GeSi2N4 (010) in P21/m, no. 11, 4.4 Å film by GGA-PBEsol => ionisation energy 6.0 eV
ZrTiO4, (100) film, about 8 Å thick by rSCAN => ionisation energy 7.2 eV
Sb4SeTe5 in P2/m, sheet, 1 layer by DFT-LDA => ionisation energy 5.0 eV
GaAl2AsSb2 (100) in Imm2, no. 44, 8.5 Å film by HSE03 => ionisation energy 5.3 eV
rock-salt RbCl in Fm-3m, (001) surface, 16.4 Å film by MS2 => ionisation energy 6.2 eV
gallium aluminum nitride GaAl5N6 in P31m, no. 157, (10-10) slab, 9.4 Å film by HSE06@PBE => ionisation energy 6.8 eV
As2O3 in Fdd2, no. 43, two-dimensional structure, 3 layers by PBE+D2 => ionisation energy 6.1 eV
PtTeSe, two-dimensional structure by GGA-PBE (remark: doubtful) => ionisation energy 4.8 eV
ordered Cs0.5K0.5Br, film, in (11-20) orientation,, about 7 Å thick by r²SCAN => ionisation energy 5.7 eV
tetragonal scheelite BiVO4 (001) in I41/a, no. 88, 8.7 Å film by PBE+U => ionisation energy 7.0 eV
ordered Hf0.5Zr0.5S2 in C2/m, no. 12, two-dimensional structure, 1 layer by HSE06@PBE => ionisation energy 7.0 eV
MgZnO2 in P3m1, (11-20) surface, 4.9 Å film by HSE06@PBE => ionisation energy 7.1 eV
Si (110), 7.7 Å film, hydrogen-capped by DFT-LDA => ionisation energy 4.9 eV
lithium scandium indium oxide Li2ScInO4 in I-4m2, no. 119, (100) slab, 10.6 Å film by GGA-PBE => ionisation energy 5.3 eV
CuPt-ordered GaAlAs2 in R3m, (11-20) surface, 4.1 Å film by PBE+D3(BJ) => ionisation energy 5.4 eV
rock-salt YN in Fm-3m, (001) surface, 4.9 Å film by GGA-PBE => ionisation energy 2.9 eV